First-principles data

Compound; System; Functional; Remark; Self-interstitial formation energy in Ru [eV]
Ru self-diffusion along the coincidence interface of Ru(0001) with two sheets of graphene; matched at 13:16 surface cells, rotated by 13.9°, graphene strained by -1% and -1%; r2SCAN+rVV10; "the same calculation in r2SCAN missed its lab check; an idealized interface"; 3.83